r²SCAN predicts that Ni7GeSb2P2 (I4/mmm, tetragonal) has a Vzz at the Ge nucleus of 0.73 ×10²¹ V/m², a η of the EFG at Ge of 0.00, an absolute value of the nuclear quadrupole coupling constant of germanium of 3.44 MHz, a maximum germanium nuclear quadrupole resonance (NQR) frequency of 0.573 MHz, a Vzz at the Sb nucleus of 4.64 ×10²¹ V/m² and a η of the EFG at Sb of 0.00.

r²SCAN predicts that Co3PdSb12 (R-3) has an average Bader charge of Co of -0.22 e, an average Bader charge of Pd of -0.55 e and an average Bader charge of Sb of 0.10 e.

r2SCAN+rVV10 predicts that Cs2SnAs (Pbcm) has an intraband plasma frequency of 1.72 eV, a vF,rms of 5.28 ×10⁵ m/s, a product of resistivity and mean free path of 105 ×10⁻¹⁶ Ω m², a smallest principal plasma frequency of 0.47 eV, a maximum plasma frequency of 2.88 eV and a product of resistivity and electron mean free path along the most favourable axis of 41.1 ×10⁻¹⁶ Ω m².

HSE gives CaTi2O4 (Cmcm, orthorhombic) a calculated VBM–CBM gap of 2.1 eV.